Within r2SCAN+U shifted to the HSE06 gap, Na2FeInO4 (P2/m) is found to have a zero-frequency electronic refractive index of 1.93, a high-frequency dielectric constant ε_∞ of 3.72, an index of refraction at 589 nm of 1.99, a long-wavelength Δn of 0.139, a 589 nm birefringence of 0.166 and an Abbe number of 20. Within r2SCAN shifted to the HSE06 gap, rhombohedral NaPrS2 (R-3m) is found to have a zero-frequency electronic refractive index of 2.24, a high-frequency dielectric constant ε_∞ of 5.00, an index of refraction at 589 nm of 2.36, a long-wavelength Δn of 0.123, a 589 nm birefringence of 0.151 and an Abbe number of 13. orthorhombic BeVF4 (Cmcm) was studied in r2SCAN+U shifted to the HSE06 gap, where its zero-frequency electronic refractive index equals 1.45, its high-frequency dielectric constant ε_∞ equals 2.10, its index of refraction at 589 nm equals 1.46, its long-wavelength Δn equals 0.021, its 589 nm birefringence equals 0.023 and its Abbe number equals 89. Within r2SCAN shifted to the HSE06 gap, monoclinic Cu3Zn(P2O7)2 (P21/c) is found to have a zero-frequency electronic refractive index of 1.72, a high-frequency dielectric constant ε_∞ of 2.95, an index of refraction at 589 nm of 1.74, a long-wavelength Δn of 0.056, a 589 nm birefringence of 0.062 and an Abbe number of 41. triclinic C18H15FN2O2 (P-1) was studied in r2SCAN+rVV10 shifted to the HSE06 gap, where its zero-frequency electronic refractive index equals 1.78, its high-frequency dielectric constant ε_∞ equals 3.17, its index of refraction at 589 nm equals 1.83, its long-wavelength Δn equals 0.322, its 589 nm birefringence equals 0.374 and its Abbe number equals 20. Within r2SCAN+rVV10 shifted to the HSE06 gap, monoclinic Mn(SCN)2·4H2O (P21/c) is found to have a zero-frequency electronic refractive index of 1.66, a high-frequency dielectric constant ε_∞ of 2.76, an index of refraction at 589 nm of 1.69, a long-wavelength Δn of 0.268, a 589 nm birefringence of 0.290 and an Abbe number of 38. Within r2SCAN shifted to the HSE06 gap, SrBi15Ti12O48 (P1) is found to have a zero-frequency electronic refractive index of 2.53, a high-frequency dielectric constant ε_∞ of 6.38, an index of refraction at 589 nm of 2.54, a long-wavelength Δn of 0.118, a 589 nm birefringence of 0.136 and a direct optical absorption onset E_onset at 1 μm⁻¹ of 0.89 eV. tetragonal K3Re2NCl10 (I4/mmm) was studied in r2SCAN+rVV10 shifted to the HSE06 gap, where its zero-frequency electronic refractive index equals 1.98, its high-frequency dielectric constant ε_∞ equals 3.94, its index of refraction at 589 nm equals 2.12, its long-wavelength Δn equals 0.196, its 589 nm birefringence equals 0.274 and its direct optical absorption onset E_onset at 1 μm⁻¹ equals 2.43 eV. Cs3Sc3SnS8 (R-3m) was studied in r2SCAN+rVV10 shifted to the HSE06 gap, where its zero-frequency electronic refractive index equals 2.32, its high-frequency dielectric constant ε_∞ equals 5.38, its index of refraction at 589 nm equals 2.44, its long-wavelength Δn equals 0.173, its 589 nm birefringence equals 0.194 and its direct optical absorption onset E_onset at 1 μm⁻¹ equals 1.50 eV. RbK2Tb(PO4)2 (P-3m1) was studied in r2SCAN shifted to the HSE06 gap, where its zero-frequency electronic refractive index equals 1.61, its high-frequency dielectric constant ε_∞ equals 2.60, its index of refraction at 589 nm equals 1.63, its long-wavelength Δn equals 0.003, its 589 nm birefringence equals 0.003 and its Abbe number equals 67. Within r2SCAN shifted to the HSE06 gap+SOC, Fr4IBr3 (Cmmm) is found to have a zero-frequency electronic refractive index of 1.68, a high-frequency dielectric constant ε_∞ of 2.82, an index of refraction at 589 nm of 1.71, a long-wavelength Δn of 0.001, a 589 nm birefringence of 0.001 and an Abbe number of 31. Within r2SCAN shifted to the HSE06 gap, LiMgInMo3O12 (P-1) is found to have a zero-frequency electronic refractive index of 1.91, a high-frequency dielectric constant ε_∞ of 3.63, an index of refraction at 589 nm of 1.95, a long-wavelength Δn of 0.029, a 589 nm birefringence of 0.031 and an Abbe number of 29.